First-principles data

At the r²SCAN level, intermetallic Mg₃Y₂CuAu [C2, No. 5] (Amm2 site ordering) shows a mean density of states in a window of roughly ±0.4 eV centred on EF of 0.593 states/eV per atom.
At the GGA-PBEsol level, NbCo2 [P63/mmc] (+1.6% biaxial strain in the (0001) plane) shows a mean density of states in a window of roughly ±0.4 eV centred on EF of 1.454 states/eV per atom, a spin polarization around the Fermi energy of -8.17 %, a largest local magnetic moment (spin contribution) of 0.906 μB, a strain energy per atom of 7.647 meV/atom and an average in-plane stress (tensile positive) of 6.424 GPa.
At the LDA level, AlBNP [P3m1, No. 156] shows a mean density of states in a window of roughly ±0.4 eV centred on EF of 0.133 states/eV per atom.
At the MS0 level, intermetallic CaYCo [Cmcm, No. 63] (spin-unpolarized) shows a mean density of states in a window of roughly ±0.4 eV centred on EF of 0.977 states/eV per atom.
At the HSE12 level, intermetallic Pt₆Zn₃Al₂Ga [Cmmm, No. 65] shows a mean density of states in a window of roughly ±0.4 eV centred on EF of 0.186 states/eV per atom.
According to rev-vdW-DF2, trigonal iron thiogallate (magnetic ordering: ferromagnetic) has a mean density of states in a window of roughly ±0.4 eV centred on EF of 0.560 states/eV per atom, a spin polarization around the Fermi energy of -57.09 % and a largest local magnetic moment (spin contribution) of 3.251 μB.
According to vdW-DF2, copper indium tungsten selenide (CuInW₂Se₈) [C2/c, No. 15] has a mean density of states in a window of roughly ±0.4 eV centred on EF of 0.434 states/eV per atom.
According to HSE06, iron aluminum tin carbide (Fe₆AlSnC₂) [P4/mmm, No. 123] (P4/mmm chemical order, 33% hetero-pairs) has a mean density of states in a window of roughly ±0.4 eV centred on EF of 0.293 states/eV per atom, a spin polarization around the Fermi energy of -38.56 % and a largest local magnetic moment (spin contribution) of 2.570 μB.
According to GGA-PBEsol, Ag₂CuAsSe₄ [Aem2, No. 39] has a mean density of states in a window of roughly ±0.4 eV centred on EF of 0.512 states/eV per atom and a ΔE relative to the I4̄ configuration of 46.20 meV/atom.
At the GGA-PBEsol level, intermetallic Zn₅Ir₆Al [Immm, No. 71] shows a mean density of states in a window of roughly ±0.4 eV centred on EF of 0.726 states/eV per atom, a shear modulus (VRH average) of 98.55 GPa, an E_VRH of 259.9 GPa, a Poisson's ratio from the Hill-averaged bulk and shear moduli of 0.319, a vL (polycrystal) of 4.872 km s⁻¹ and a transverse wave speed cT in a polycrystalline solid of 2.514 km s⁻¹.
According to revTPSS, niobium tin platinum sulfide (NbSnPt₂S₈) [P2/m, No. 10] has a mean density of states in a window of roughly ±0.4 eV centred on EF of 0.211 states/eV per atom.
At the AM05 level, intermetallic Fe₃Co₃PdNi₅ [Pmm2, No. 25] shows a mean density of states in a window of roughly ±0.4 eV centred on EF of 0.871 states/eV per atom, a spin polarization around the Fermi energy of -50.68 % and a largest local magnetic moment (spin contribution) of 2.769 μB.
According to HSE06+D3(BJ), SnSeO [P3m1] has a mean density of states in a window of roughly ±0.4 eV centred on EF of 0.103 states/eV per atom.
According to r2SCAN-L, tungsten vanadium molybdenum selenide (WV₂MoSe₈) [Cm, No. 8] (biaxially strained by -2.4% in the (100) plane, cell otherwise fixed) has a mean density of states in a window of roughly ±0.4 eV centred on EF of 0.413 states/eV per atom.
At the r²SCAN level, InGa₆As₅Bi₂ [Imm2, No. 44] (biaxially strained by +2.25% in the (001) plane, cell otherwise fixed) shows a mean density of states in a window of roughly ±0.4 eV centred on EF of 0.067 states/eV per atom, a strain energy per atom of 10.05 meV/atom and an average in-plane stress (tensile positive) of 2.731 GPa.
At the LDA level, titanium palladium germanide (TiPdGe) [Pnma, No. 62] shows a mean density of states in a window of roughly ±0.4 eV centred on EF of 0.495 states/eV per atom.